{"formula": "Zn5MnO4(BO3)2", "sg": "Pmc21", "xc": "r2SCAN+U", "electric field gradient Vzz at Mn [×10²¹ V/m²]": 2.45, "EFG asymmetry parameter η at the Mn site": 0.72, "Mn NQCC (absolute value) [MHz]": 19.5, "highest-frequency Mn NQR line [MHz]": 5.41}
{"formula": "IrAl₂", "sg": "Pnma", "xc": "r²SCAN", "D(EF) [per eV per atom]": 0.22}
{"formula": "Pt₄Zn₇Ga", "sg": "P-1", "xc": "r²SCAN", "average Pt Bader charge [e]": -0.92, "average Zn Bader charge [e]": 0.46, "average Ga Bader charge [e]": 0.47}
{"formula": "Sr₂MnZrS₅", "sg": "Cmc2₁", "xc": "r²SCAN", "Neel temperature [K]": 44, "magnetic ordering temperature in the mean-field approximation [K]": 233, "asymptotic Curie temperature [K]": -236, "energy width of the spin-wave spectrum [meV]": 25, "speed of the fastest magnons [km s⁻¹]": 15}